Calculations on ScCo2 (Fd-3m) with PBE yield a D(E) averaged from about 0.4 eV below to about 0.4 eV above E_F of 1.173 states/eV per atom, a spin polarization ratio near the Fermi energy of -49.86 % and a largest single-site spin moment (m_max) of 1.228 μ_B. Calculations on NbHfB4 (Immm) with PBE yield a D(E) averaged from about 0.4 eV below to about 0.4 eV above E_F of 0.241 states/eV per atom. With PBE, we obtain for Si3C (P-4m2) a D(E) averaged from about 0.4 eV below to about 0.4 eV above E_F of 0.142 states/eV per atom. Calculations on Ni2LaGe2 (I4/mmm) with PBE yield a D(E) averaged from about 0.4 eV below to about 0.4 eV above E_F of 0.719 states/eV per atom. Calculations on PdTe2 (P-3m1) (+0.8% biaxial strain in the (0001) plane) with PBE yield a D(E) averaged from about 0.4 eV below to about 0.4 eV above E_F of 0.431 states/eV per atom. Calculations on Au3Pt3WMo (I4mm) with r2SCAN yield a D(E) averaged from about 0.4 eV below to about 0.4 eV above E_F of 1.412 states/eV per atom. Calculations on Mo substituting for Ti (3-fold site) in Ti3AlC2 (P63/mmc) (5.56% Mo) with PBEsol (remark: doubtful: the average over energy may be far from the value at the Fermi level itself, and can even change the other way) yield a D(E) averaged from about 0.4 eV below to about 0.4 eV above E_F of 0.327 states/eV per atom. Calculations on zinc at the nickel position (Zn_{Ni}) in NiTiSi2 (Pmmm) (substitution level 1/8) with LDA yield a D(E) averaged from about 0.4 eV below to about 0.4 eV above E_F of 0.470 states/eV per atom. Calculations on sulfur at the selenium position (S_{Se}) in pyrite-type PdSe2 (substitution level 1/16) with PBEsol yield a D(E) averaged from about 0.4 eV below to about 0.4 eV above E_F of 0.574 states/eV per atom. With PBE, we obtain for the neutral palladium self-interstitial (Pd_{i}) in Au2Pd (I4/mmm) (supercell size: 27 atoms) a D(E) averaged from about 0.4 eV below to about 0.4 eV above E_F of 0.502 states/eV per atom. With PBE, we obtain for a neutral Si-on-Ge antisite (site 4 of 5) in SnGe5Si2 (R3m) (32-atom cell) a D(E) averaged from about 0.4 eV below to about 0.4 eV above E_F of 0.079 states/eV per atom. With LDA, we obtain for InAgMg6 (P4/mmm) a D(E) averaged from about 0.4 eV below to about 0.4 eV above E_F of 0.372 states/eV per atom.